Crystal; Symmetry; System; Functional; Remark; Result
scandium-doped wurtzite GaN (8.33% of cation sites); -; unstressed, disorder represented by a single Ga44Sc4N48 quasirandom cell; r2SCAN; not checked against measurements; longitudinal sound speed along c at open circuit 7.84 km/s
InGaZnO4 (amorphous, low density, 5.24 g/cm³); -; "O atom (bonded to 1 In, 1 Ga and 1 Zn; 3.00 Å from the defect) at interstitial H (charge +1; as a hydroxyl; nearest metals Ga at 2.5 Å, Ga at 2.6 Å, Zn at 2.6 Å, In at 2.7 Å and Ga at 2.9 Å)"; LAK on r²SCAN geometries; "such values missed their lab check; a learned potential made the glass"; quadrupole coupling C_Q of ¹⁷O -4.18 MHz
the gas-phase reaction GaF3(NCMe) → GaF3 + MeCN; -; NCMe: acetonitrile; r²SCAN-D4//PBE0-D3(BJ); this method missed its lab check; bond dissociation enthalpy at 298 K 114.4 kJ/mol
β-Si3N4 (0001) surface with NH2 and NH densities of 6.0 and 6.0 nm⁻², respectively; -; "reaction N-SiH(NMe2)2* + H → N-SiH(NMe2)(NMeCH2)* + H2 (hydrogen abstraction by a radical; following N-H* + SiH(NMe2)3 → N-SiH(NMe2)2* + HNMe2; the grafted Si is bonded to one NH of the surface), 1.50 nm² surface cell"; transition-state theory on ωB97M-V//r²SCAN+rVV10; not checked against measurements; "log10 of the rate of crossing the barrier in s⁻¹ (from the gas at 1 Torr, per free site, 100 °C) 3.3; log10 of the rate of crossing the barrier in s⁻¹ (from the gas at 1 Torr, per free site, 200 °C) 3.7; log10 of the rate of crossing the barrier in s⁻¹ (from the gas at 1 Torr, per free site, 300 °C) 4.0; log10 of the rate of crossing the barrier in s⁻¹ (from the gas at 1 Torr, per free site, 400 °C) 4.2"
gaseous SiCl3(NEtMe)⁺; -; doublet, cation of: trichloro(ethylmethylamino)silane; ωB97X-D3(BJ); -; zero-point energy 3.187 eV
the gas-phase dissociative electron attachment e⁻ + IrCp(C2H4)(CO) → Ir(C2H4)(CO)⁻ + Cp; -; -; ωB97M-V//ωB97X-D3(BJ); not checked against measurements; thermochemical threshold energy at 0 K 2.68 eV
gas-phase H2 oxidative addition at (acac)Ir(COD) forming (acac)IrH2(COD); -; acac: acetylacetonate, cod: 1,5-cyclooctadiene; ωB97M-V//ωB97X-D3(BJ); -; "Eckart tunneling factor at the highest transition state (100 °C) 1.2; Eckart tunneling factor at the highest transition state (200 °C) 1.1; Eckart tunneling factor at the highest transition state (300 °C) 1.1; Eckart tunneling factor at the highest transition state (400 °C) 1.1"
amorphous SiO2 surface with an OH density of 4.1 nm⁻²; -; reaction O-H* + AlEt3 → O-AlEt2* + C2H6 (AlEt3 = triethylaluminium), A = 1.45 nm², P = 10 Pa; transition-state theory on rev-vdW-DF2//r²SCAN+rVV10; "this method missed its lab check on sticking probabilities; one patch of a glass that a learned potential made; the slab has a lower form"; "Arrhenius activation energy of the reaction from the adsorbed state (250 °C) 0.08 eV; log10 of the rate constant of the reaction from the adsorbed state in s⁻¹ (250 °C) 12.6; log10 of the reverse rate constant in s⁻¹ (250 °C) -5.9; log10 of the reaction probability per collision (250 °C) 0.0"
Mo(110), with half a layer of O in threefold hollows (2×1); -; "O atom (in C8H10O2Ru; bonded to C, and to 2 Mo of the surface) of reacted tricarbonyl(2,3-dimethylbutadiene)ruthenium (split into C8H10O2Ru (on Mo and O) and CO (on Mo)), coverage 0.89 per nm²"; r²SCAN+rVV10; other products may be lower; "bond length O-C 1.26 Å; shortest bond length O-Mo (to the surface) 2.27 Å; longest bond length O-Mo (to the surface) 2.34 Å; height above the adsorbate-free surface's top heavy atom 0.8 Å"
theta-aluminum oxide; -; diffusion of oxygen-site chlorine via oxygen vacancies, path: the lowest for long-range travel along one line, charge +3; PBEsol; not checked against measurements; "migration barrier 2.24 eV; migration volume (positive if pressure raises the barrier) 0.5 Å³; slope of the migration barrier with tensile biaxial strain in the (001) plane 7 meV/%; slope of the migration barrier with tensile strain under uniaxial stress along [100] 148 meV/%"
hydroxylated monoclinic HfO2(-111), with 2.3 terminal OH and 2.3 bridging OH per nm²; -; "surface Hf atom (bonded to 6 O, and to I of the adsorbate; 1.8 Å below the adsorbate-free surface's top heavy atom; one of 3 alike) beside reacted HfI4 (split into HfI3 (on Hf and O) and I (on Hf)), coverage 0.76 per nm²"; r²SCAN ΔSCF on r²SCAN+rVV10 geometries; "its lab check passed, but had no case like this; its calibration, in a metal, may not carry over; other products may be lower; less sure for a transition metal in a compound"; core-level Hf 4f7/2 binding energy (from the vacuum level of the adsorbate-free surface, calibrated to one measured line) 21.40 eV
H-covered Si(001)-(2×1) with rebonded SB step edges, apart from the reacting sites; -; reaction Si2H6(g) → Si2H5* + H* (dissociative adsorption) at the two atoms of the upper terrace's last dimer (bare Si and bare Si), 4.73 nm² surface cell; r²SCAN+rVV10; "not checked against measurements; a bare dimer is flat rather than buckled in some state"; "adsorption energy before reaction (negative if bound) -0.36 eV; reaction energy (from the separated reactants to the product) -2.38 eV"
inward migration of F at the CoSi2(111) surface with Si termination; -; initial state: most stable subsurface site down to 2.58 Å, final state: most stable site 2.58–5.16 Å deep, moving atom: the most weakly adsorbed of 2 F per cell (4.0 nm⁻²), others remain adsorbed; RPBE on rescaled rev-vdW-DF2 geometries; "not checked against measurements; the thin clean slab is slightly more stable with its upper planes slid; metastable, as a structure with a displaced host atom lies lower; a whole plane shifted sideways, so it may depend on the slab's size; a lower minimum on the outer side makes the barrier from there higher; the saddle leads to a state with a displaced host atom"; overall barrier (without zero-point energy) 0.56 eV
perovskite-type BaTiO3; -; film with -2% biaxial strain in the (111) plane, R3m symmetry, pseudocubic frame with a ≤ b ≤ c, single-domain state at constant strain and 0 K; LDA; "the same calculation in r2SCAN+rVV10 missed its lab check; seems to include a switch that may be irreversible; the cell is polar, so this may be a frozen ferroelectric's response"; "permittivity between fields of ±1 MV/cm (normal to the film) 320; polarization induced by 1 MV/cm (normal to the film, in the stiffer sense) 8.07 μC/cm²; energy density stored at 1 MV/cm (normal to the film, in the stiffer sense) 3.62 J/cm³"
aluminum nitride; -; antimony incorporated on the aluminum sublattice, direction-averaged, defect charge -2, carrier-phonon scattering not included; HSE06 (partly with r²SCAN force constants) + T-matrix and Boltzmann transport; "the same calculation in r2SCAN missed its lab check on dopants that give free carriers; the defect's scattering is probably a little low; from a small supercell, whose images affect the defect strongly"; "lattice thermal conductivity at 300 K (1e17 defects/cm³) 337 W/(m K); lattice thermal conductivity at 300 K (1e18 defects/cm³) 312 W/(m K); lattice thermal conductivity at 300 K (1e19 defects/cm³) 214 W/(m K); lattice thermal conductivity at 300 K (1e20 defects/cm³) 80.8 W/(m K)"
gas-phase Al(OAc)⁺ production via e⁻ + Al(OAc)2 → Al(OAc)⁺ + OAc + 2e⁻; -; -; B2GP-PLYP-D3(BJ)//ωB97X-D3(BJ); not checked against measurements; thermochemical threshold energy at 0 K 11.69 eV
the gas-phase ion-pair formation e⁻ + Sb(OEt)2 → Sb(OEt)⁻ + OEt⁺ (rearranged) + e⁻; -; -; B2GP-PLYP-D3(BJ)//ωB97X-D3(BJ); not checked against measurements; thermochemical threshold energy at 0 K 8.07 eV
Si_2O≡Si dangling bond near the interface in Si(001)/SiO2/HfO2; -; 0.6 Å into the Si from interface 1, the upper (001) face of Si against SiO2, total charge 0, reaction: Si• + H2O → Si-OH + H; RPBE; "one path at one site in one model; the released atom ends up bonded, not free; an end point may not be fully relaxed; not checked against measurements"; "energy of the initial state relative to the neutral dangling bond alone and H2O in the gas -0.98 eV; energy of the transition state relative to the neutral dangling bond alone and H2O in the gas 0.99 eV; energy of the final state relative to the neutral dangling bond alone and H2O in the gas 0.40 eV"
first transition state in the aqueous cleavage of the Si-O bond of Si(OH)3-OSiH3 (a cluster model of SiO2) by acid hydrolysis with H3O⁺; -; "no further explicit waters, etchant at 1 mol/L, associative path; at this point: Si-O forms"; ωB97M-V/SMD//B3LYP-D4; -; "Si-O Wiberg bond order (bond to the leaving group) 0.50; intrinsic atomic orbital charge on the central Si 1.98 e; intrinsic atomic orbital charge on the leaving O -0.80 e; Si-O Wiberg bond order (forming bond) 0.05"
single O atom inserted into amorphous Ta2N; -; one cell, most stable site, distances to neighboring Ta atoms 2.07, 2.13, 2.27 and 2.30 Å, without ZPE correction; PBEsol on rescaled r²SCAN geometries; "not checked against measurements; the glass itself settled at a site, which makes this unsure; a most stable site has a host atom moved to another place, and a lower one may have been missed; a learned potential made the glass"; solution energy at the most stable site (per atom, from triplet O2 gas) -4.28 eV
MoF6 adsorbed at the fluorinated (10-10) face of wurtzite ZnO, 11.9 F per square nanometre; -; molecular adsorbate, areal density 0.75 nm⁻²; r²SCAN+rVV10; "partly dissociated, with a bond stretched by over 18%; the surface is metastable, as it has a lower form; at best metastable, as a reacted form is lower in r2SCAN+rVV10; a bond of the surface opens"; "deformation energy of the surface 7.90 eV; deformation energy of the adsorbate 5.55 eV; interaction energy of the deformed adsorbate and surface -14.67 eV; nonlocal dispersion term of the adsorption energy -0.53 eV"
aqueous conversion of [Ca(OH)2(H2O)6] (square antiprismatic, singlet) to [Ca(OH)2(H2O)4] (octahedral, singlet); -; water in the balanced reaction taken as liquid; ωB97M-V/SMD//B3LYP-D4 with 12 explicit outer waters and a learned potential's vibrations; "not checked against measurements; unsure by about 10 kJ/mol"; standard Gibbs energy change at 25 °C 12.0 kJ/mol
monoclinic zirconium dioxide; P21/c; molybdenum incorporated on the zirconium sublattice, net spin moment: 2 μB for charge 0, 3 μB for charge -1; HSE06; "the host also self-traps holes; from an extrapolated curve; such barriers missed their lab check, and real ones can be far lower"; classical capture barrier from the configuration-coordinate curves (hole capture at charge -1) 2.01 eV
cleavage of adsorbed SiN(C(CH3)(NCH3))(CH3) into surface-bound N,N'-dimethylacetamidinate and Si* on the (111) face of rhodium; -; Me-amd: N,N'-dimethylacetamidinate; r²SCAN+rVV10//rev-vdW-DF2; "the same calculation in rev-vdW-DF2 missed its lab check; the slab's lower magnetic state isn't used"; activation barrier from the adsorbed reactant 0.43 eV